{"compound": "V₄Pt₅Zn", "space_group": "P4/mmm", "method": "DFT-r2SCAN", "V 3d electron count per atom (filled states)": 3.9, "vanadium 3d band centre (filled states only, Fermi level at zero) [eV]": -1.90, "Pt 5d electron count per atom (filled states)": 8.9, "platinum 5d band centre (filled states only, Fermi level at zero) [eV]": -4.21, "Zn 3d electron count per atom (filled states)": 10, "zinc 3d band centre (filled states only, Fermi level at zero) [eV]": -7.59}
{"compound": "La₂MgIn", "space_group": "P4/mmm", "method": "DFT-r2SCAN", "magnetic moment [Bohr magnetons per atom]": 0.00}
{"compound": "C6H7N2NaO6", "space_group": "P-1", "method": "r²SCAN+rVV10 shifted to the HSE06 gap", "refractive index n at 33° from [010] (λ = 589 nm)": 1.50, "index of refraction at 589 nm for light polarized 54° from the c-axis": 1.74, "index of refraction at 589 nm along a principal axis tilted 7° from a": 1.79}
{"compound": "Mg₃Sn₅", "space_group": "Cmmm", "method": "DFT-r2SCAN", "CIE 1976 lightness": 92, "redness (a*)": 2, "CIELAB b*": 1, "metric chroma C*ab": 2}
{"compound": "C₁₇H₁₉ClN₂S", "space_group": "Pc", "method": "r²SCAN+rVV10", "ΔEf [eV per atom]": -0.10}
{"compound": "Cu₃TiO₄", "space_group": "C2/m", "method": "r²SCAN+U", "stiffness coefficient c11 [GPa]": 371, "stiffness coefficient c12 [GPa]": 103, "stiffness coefficient c13 [GPa]": 106, "stiffness coefficient c22 [GPa]": 273, "stiffness coefficient c23 [GPa]": 53.8, "stiffness coefficient c33 [GPa]": 95.8}
{"compound": "NiPt₃B₂", "space_group": "C2/m", "method": "DFT-r2SCAN", "N_3d(EF) of Ni in states/(eV·Ni atom)": 0.35, "N_5d(EF) of Pt in states/(eV·Pt atom)": 0.23, "N_2p(EF) of B in states/(eV·B atom)": 0.15}
{"compound": "PtIn₆Ga₂O₈", "space_group": "Fm-3m", "method": "DFT-r2SCAN", "distance to the convex hull [meV atom⁻¹]": 0.0, "cohesive energy (E_coh) [eV per atom]": 4.52, "density [g/cm³]": 7.58, "formation energy with SOC [eV per atom]": -1.670}